DFT results

Crystal & Space group & Case & Functional & Result & expt. \\
\hline
titanite-type CaAlSiO$_{4}$F & - & - & r²SCAN & theoretical density 3.44 g/cm3; energy relative to competing phases -1 meV atom⁻¹; energy of cohesion 6.26 eV atom⁻¹ & - \\
NaCa7(O2)8 & P1 & - & r2SCAN0 & theoretical density 3.13 g/cm3; energy relative to competing phases 49 meV atom⁻¹ & - \\
Rh$_{3}$CuZn$_{4}$ & I4/mmm & - & r²SCAN & theoretical density 10.05 g/cm3; energy relative to competing phases -2 meV atom⁻¹; energy of cohesion 3.68 eV atom⁻¹; DOS at E$_{F}$ 0.25 per eV per atom & - \\
Na8Li16In48N & Fmmm & no spin & r²SCAN & theoretical density 5.56 g/cm3; energy of cohesion 2.35 eV atom⁻¹; DOS at E$_{F}$ 0.253 per eV per atom & - \\
rubidium lead triiodide & Pnma & - & r2SCAN+rVV10 & theoretical density 5.28 g/cm3; energy relative to competing phases -15 meV atom⁻¹; energy of cohesion 2.81 eV atom⁻¹ & - \\
trigonal GST124 & - & - & r2SCAN+D4 & theoretical density 6.29 g/cm3; energy relative to competing phases 12 meV atom⁻¹ & density = 6.467 g/cm³ (stable, layered, calculated from lattice parameters) \\
rutile palladium dioxide & - & - & r²SCAN & theoretical density 7.16 g/cm3; energy relative to competing phases 47 meV atom⁻¹; energy of cohesion 3.66 eV atom⁻¹; DOS at E$_{F}$ 0.64 per eV per atom & density = 7.44 g/cm³ (rutile, powder, pycnometric) \\
Sc$_{5}$In & Cmmm & - & r²SCAN & theoretical density 3.94 g/cm3; energy relative to competing phases 43 meV atom⁻¹; energy of cohesion 3.97 eV atom⁻¹; DOS at E$_{F}$ 0.56 per eV per atom & - \\
K$_{2}$Ir$_{3}$O$_{8}$ & C2/m & - & r²SCAN & theoretical density 6.61 g/cm3; energy relative to competing phases 36 meV atom⁻¹; energy of cohesion 4.65 eV atom⁻¹ & - \\
NaNi$_{2}$O$_{4}$ & P2/m & - & r2SCAN+U & theoretical density 4.46 g/cm3 & - \\
NaAl$_{12}$ & I4/mmm & - & r²SCAN & theoretical density 2.52 g/cm3; energy relative to competing phases 57 meV atom⁻¹; energy of cohesion 3.35 eV atom⁻¹; DOS at E$_{F}$ 0.34 per eV per atom & - \\
Fe$_{11}$Ti$_{5}$O$_{24}$ & P1 & - & r2SCAN+U & theoretical density 4.93 g/cm3; energy relative to competing phases 18 meV atom⁻¹ & - \\
zinc aluminum telluride & I$\bar{4}$2m & - & r2SCAN+rVV10 & theoretical density 4.92 g/cm3; energy relative to competing phases 5 meV atom⁻¹; energy of cohesion 3.27 eV atom⁻¹ & ZnAl2Te4 (phase not stated): density = 4.95 g/cm³ (defect chalcopyrite structure uncertain) \\
CuNiPdO$_{4}$ & Imma & - & r2SCAN+U & theoretical density 6.46 g/cm3; energy relative to competing phases 25 meV atom⁻¹ & - \\
Cu$_{6}$ZnAl$_{3}$ & P3m1 & - & r²SCAN & theoretical density 6.21 g/cm3; energy relative to competing phases 224 meV atom⁻¹; energy of cohesion 3.55 eV atom⁻¹; DOS at E$_{F}$ 0.34 per eV per atom & - \\
La8Si5ON14 & P-1 & - & r²SCAN & theoretical density 5.95 g/cm3; energy relative to competing phases -5 meV atom⁻¹; energy of cohesion 6.16 eV atom⁻¹ & - \\
Y$_{4}$ZrN$_{5}$ & Immm & - & r²SCAN & theoretical density 6.13 g/cm3; energy relative to competing phases 14 meV atom⁻¹; energy of cohesion 6.57 eV atom⁻¹; DOS at E$_{F}$ 0.15 per eV per atom & - \\
Sc$_{2}$Ti$_{2}$O$_{7}$ & C2/m & - & r2SCAN+rVV10 & theoretical density 3.46 g/cm3; energy relative to competing phases 25 meV atom⁻¹; energy of cohesion 7.06 eV atom⁻¹ & - \\
KCu$_{4}$As$_{2}$ & R$\bar{3}$m & - & r²SCAN & theoretical density 5.90 g/cm3; energy relative to competing phases -15 meV atom⁻¹; energy of cohesion 3.39 eV atom⁻¹; DOS at E$_{F}$ 0.28 per eV per atom & - \\
BeSiAsP & Cc & - & r²SCAN & theoretical density 3.34 g/cm3; energy relative to competing phases 4 meV atom⁻¹; energy of cohesion 4.05 eV atom⁻¹ & - \\
Ag$_{8}$In$_{8}$Te$_{7}$Se$_{8}$Cl & C2 & - & HSEsol & theoretical density 5.79 g/cm3; energy relative to competing phases 59 meV atom⁻¹ & - \\
Mn$_{8}$Co & I4/mmm & - & r²SCAN & theoretical density 6.56 g/cm3; energy relative to competing phases 8 meV atom⁻¹; energy of cohesion 3.46 eV atom⁻¹; DOS at E$_{F}$ 0.52 per eV per atom & - \\
L10 FeNi & - & - & r²SCAN & theoretical density 8.52 g/cm3; energy relative to competing phases -8 meV atom⁻¹; energy of cohesion 4.76 eV atom⁻¹; DOS at E$_{F}$ 0.61 per eV per atom & FeNi (tetrataenite, P4/mmm): density = 8.275 g/cm³ (calculated from cell) \\
Ba$_{2}$Ca$_{3}$Mg$_{2}$ & Cmmm & - & GGA-PBEsol & theoretical density 2.62 g/cm3; energy relative to competing phases 44 meV atom⁻¹; DOS at E$_{F}$ 1.12 per eV per atom & - \\
Fe$_{3}$Ir & Fm$\bar{3}$m & - & r²SCAN & theoretical density 11.74 g/cm3; energy relative to competing phases 7 meV atom⁻¹; energy of cohesion 5.44 eV atom⁻¹; DOS at E$_{F}$ 0.28 per eV per atom & - \\
K$_{9}$Y$_{3}$Si$_{12}$O$_{32}$F$_{2}$ & P$\bar{1}$ & - & r²SCAN & theoretical density 2.86 g/cm3; energy relative to competing phases -20 meV atom⁻¹; energy of cohesion 5.95 eV atom⁻¹ & - \\
triclinic perovskite bismuth nickelate & - & - & r2SCAN+U & theoretical density 8.87 g/cm3; energy relative to competing phases 26 meV atom⁻¹ & - \\
Ta$_{5}$W & C2/m & - & r²SCAN & theoretical density 17.07 g/cm3; energy relative to competing phases 11 meV atom⁻¹; energy of cohesion 7.99 eV atom⁻¹; DOS at E$_{F}$ 1.03 per eV per atom & - \\
Ta$_{2}$CN & P4/mmm & - & r²SCAN & theoretical density 14.84 g/cm3; energy relative to competing phases 177 meV atom⁻¹; energy of cohesion 7.89 eV atom⁻¹; DOS at E$_{F}$ 0.36 per eV per atom & - \\
Ba$_{2}$CaTi$_{3}$O$_{9}$ & P4/mmm & - & r2SCAN+rVV10 & theoretical density 5.46 g/cm3; energy relative to competing phases 29 meV atom⁻¹; energy of cohesion 6.59 eV atom⁻¹ & - \\
Ba3VO5 & I4/mcm & - & r2SCAN+U+rVV10 & theoretical density 5.84 g/cm3; energy relative to competing phases -14 meV atom⁻¹ & - \\
Ba2Cd6In & P-3m1 & - & r2SCAN+rVV10 & theoretical density 7.11 g/cm3; energy relative to competing phases 32 meV atom⁻¹; energy of cohesion 2.00 eV atom⁻¹; DOS at E$_{F}$ 0.48 per eV per atom & - \\